First-principles data

When CuZnS2 (space group P3m1) is calculated with PBE+D4 (remark: doubtful: it includes the strain energy of another functional's geometry), the enthalpy of formation is -0.53 eV/atom.
When ordered Cd$_{0.75}$Hg$_{0.25}$S (space group Pm) is calculated with PET-MAD-S 1.6+D3(BJ) (machine-learned potential), the enthalpy of formation is -0.71 eV/atom.
When ScInO$_{3}$ (space group R3c) is calculated with revPBE, the enthalpy of formation is -2.36 eV/atom.
We ran PBEsol on Y$_{2}$PBr$_{3}$ (space group P4/mmm) and found that its enthalpy of formation is -1.58 eV/atom.
We ran LAK on a nanosheet of PdSeO$_{3}$ (palladium(II) selenite) (space group P2$_{1}$/m) (1 ML) (remark: doubtful: it includes the strain energy of another functional's geometry) and found that its enthalpy of formation is -0.76 eV/atom.
We ran PBE+D3(BJ) on Ta$_{2}$Se$_{3}$S$_{2}$ (space group C2/m) and found that its enthalpy of formation is -0.71 eV/atom.
We ran LDA on AsP$_{3}$ (space group R-3m) and found that its enthalpy of formation is 0.00 eV/atom.
When Cd6S4TeSe (space group C222) is calculated with PBE, the enthalpy of formation is -0.60 eV/atom.
Measurements on SrTiO3 (Pm-3m) find a formation enthalpy of -1680.7 kJ/mol (298 K). When tetragonal strontium titanium trioxide is calculated with SevenNet-0 (machine-learned potential), the enthalpy of formation is -3.18 eV/atom.
Measurements on ZnSnAs2 (I-42d) find a formation enthalpy of -58.6 kJ/mol, or -0.152 eV/atom. We ran rev-vdW-DF2 on chalcopyrite ZnSnAs2 (space group I-42d) and found that its enthalpy of formation is -0.14 eV/atom.
When a nanosheet of SnMoS$_{4}$ (space group Pmmn) (1 ML) is calculated with PBE+D3(BJ), the enthalpy of formation is -0.35 eV/atom.
When SnPb2Mg3Se6 (space group C2/m) is calculated with PBEsol (remark: doubtful: it includes the strain energy of another functional's geometry), the enthalpy of formation is -0.82 eV/atom.
When ordered Ga$_{0.5}$Al$_{0.5}$As$_{0.5}$P$_{0.5}$ (space group Pm) is calculated with PBE (remark: doubtful: it includes the strain energy of another functional's geometry), the enthalpy of formation is -0.46 eV/atom.
When TiPdSi2 (space group Pmn21) is calculated with MACE-MPA-0 (machine-learned potential), the enthalpy of formation is -0.52 eV/atom.
We ran MACE-MPA-0 (machine-learned potential) on a sheet of ScBiSb2Se2Te4 and found that its enthalpy of formation is -0.52 eV/atom.
We ran MACE-MPA-0 (machine-learned potential) on ordered ZnS$_{0.4}$Se$_{0.4}$Te$_{0.2}$ (space group R3m) and found that its enthalpy of formation is -0.68 eV/atom.
We ran rVV10 on ordered Mg$_{0.5}$Zn$_{0.5}$Se (space group P6$_{3}$mc) (remark: doubtful: it includes the strain energy of another functional's geometry) and found that its enthalpy of formation is -0.95 eV/atom.
When W$_{2}$MoSi$_{6}$ (space group C2/m) is calculated with MACE-MPA-0 (machine-learned potential), the enthalpy of formation is -0.41 eV/atom.
We ran BLYP on TaNbVN$_{3}$ (space group Amm2) (remark: doubtful: it includes the strain energy of another functional's geometry) and found that its enthalpy of formation is -1.01 eV/atom.
We ran MACE-MPA-0 (machine-learned potential) on Mg2SnSiP4 (space group I-4) and found that its enthalpy of formation is -0.39 eV/atom.
When KB$_{3}$H$_{3}$ (space group Fm-3m) is calculated with PBEsol, the enthalpy of formation is -0.29 eV/atom.
When ordered YRe$_{2}$Si$_{0.5}$Ge$_{0.5}$C (space group Amm2) is calculated with TPSS (remark: doubtful: it includes the strain energy of another functional's geometry), the enthalpy of formation is -0.39 eV/atom.
We ran PBE on Ba4TiSn3O12 (space group Im-3m) and found that its enthalpy of formation is -2.40 eV/atom.
When Ru2FePb (space group Fm-3m) is calculated with r2SCAN, the enthalpy of formation is 0.26 eV/atom.
When Tl4In3GaSe8 (space group P-42m) is calculated with PBEsol, the enthalpy of formation is -0.50 eV/atom.
When Zn$_{3}$S$_{2}$Te (space group R3) is calculated with SevenNet-0 (machine-learned potential), the enthalpy of formation is -0.64 eV/atom.
We ran PBE on Sc$_{6}$InSnC$_{2}$ (space group Fm-3m) and found that its enthalpy of formation is -0.77 eV/atom.
When V$_{12}$FeCoNi$_{2}$ (space group Fm-3) is calculated with LAK (remark: doubtful: it includes the strain energy of another functional's geometry), the enthalpy of formation is -0.02 eV/atom.
Experimentally, GaAs (F-43m) has a formation enthalpy of -17 kcal/mol (298 K). We ran PBE+D3(BJ) on wurtzite gallium monoarsenide (space group P6$_{3}$mc) (remark: doubtful: it includes the strain energy of another functional's geometry) and found that its enthalpy of formation is -0.30 eV/atom.
When Zn2SSe (space group P3m1) is calculated with revTPSS (remark: doubtful: it includes the strain energy of another functional's geometry), the enthalpy of formation is -0.67 eV/atom.
We ran r2SCAN on a nanosheet of ordered Sb$_{2}$Te$_{0.25}$S$_{2.75}$ (remark: doubtful: it includes the strain energy of another functional's geometry) and found that its enthalpy of formation is -0.21 eV/atom.
We ran LDA on YGaAlN3 (space group P21) (remark: doubtful: it includes the strain energy of another functional's geometry) and found that its enthalpy of formation is -1.37 eV/atom.